Simulation summary

Formula & Case & Method & Remark & Lowest unoccupied energy level of the slab relative to vacuum after the reaction step and removal of any gaseous product [eV] \\
\hline
Si(100)-(2×1):Br with one Br per dimer atom & etch step (*Si)2(*SiBr)SiBr + HF(g) → (*Si)2(*SiBr)SiF + HBr(g) (HF replacing Br), 1.18 nm² supercell & HSE06-D3(BJ)//r2SCAN+rVV10 & its k-points omit Γ, so the gap may be too wide & -4.41 \\